rVV10 run on trigonal Se8Sn3W [P-3m1] finished: volume per atom = 26 Å³ per atom
TM run on SrZrSbAsO8 [Cm] (remark: doubtful: the cell and its end members may not have kept one structure) finished: formation energy referenced to the C2/m phases of SrZrAs2O8 and SrZrSb2O8 = 65.38 meV per atom
r²SCAN+D3(BJ)+SOC run on AgCdInS3 [Cm], (010) surface, 8.1 Å film (remark: doubtful: it includes the strain energy of another functional's geometry) finished: surface energy = 0.5 J m-2
r²SCAN+rVV10 run on Ba5Cr5O14 [P-3m1], F substituting for O (2-fold site), 1 in 14 (remark: not the ground state) finished: theoretical largest gap near EF = 0.340 eV, theoretical HOMO-LUMO gap = 0.340 eV
r2SCAN meta-GGA run on tetragonal MoO6Sc2 [P4_2/mnm], neutral scandium-on-molybdenum antisite defect, 36-atom cell finished: theoretical largest gap near EF = 1.789 eV, theoretical HOMO-LUMO gap = 0.000 eV
GAM run on hexagonal ordered Na0.75Li0.25BC [P-6m2] (remark: doubtful: the gap is so narrow that the bands may be inverted) finished: reciprocal of the direction-averaged inverse hole effective mass = 0.380 m_0
PBEsol+DMFT run on Ti4IrCo [P4/mmm], (110) surface, 8.5 Å film finished: maximum dynamically screened moment of a d shell in the paramagnetic state = 0.323 μ_B, largest instantaneous d-electron local moment = 1.680 μ_B, effective mass enhancement = 1.268
GGA-PBEsol run on trigonal ordered Cs1.5Rb0.5KSb [P3m1] finished: K0 = 11 GPa